First-principles data

Q: What does DFT (PBEsol) give for a free-standing 2D crystal of Ba₃SrF₄I₄ (remark: doubtful)?
A: The mean distance from Ba to its 4 nearest neighbours is 2.638 Å.